Calculated properties

Q: What does PBE give for TaNb₅P₆(010) (Imm2) (10.0 Å film)?
A: The mean distance to the nearest neighbour is 2.480 Å, the distance between the film's outermost nuclei is 8.454 Å and the shortest distance between two atoms is 2.398 Å.

Q: What does PBE+D3(BJ) give for a sheet of ordered Mg₀.₅Zn₀.₅Cl₂ (C2/m) (1 layer)?
A: The mean distance to the nearest neighbour is 2.483 Å, the height between the outermost atoms is 2.778 Å, the lattice constant a is 3.584 Å and the lattice constant b is 6.198 Å.

Q: What does PBEsol give for tetratantalum hafnium pentacarbide(100) (C2/m) (9.1 Å film)?
A: The mean distance to the nearest neighbour is 2.104 Å, the distance between the film's outermost nuclei is 7.940 Å and the shortest distance between two atoms is 2.007 Å.

Task: estimate the PBEsol result for the (10-11) surface of BaCd2Sb2 (P-3m1) (11.0 Å film).
Answer: mean distance to the nearest neighbour 2.940 Å, distance between the film's outermost nuclei 8.005 Å and shortest distance between two atoms 2.762 Å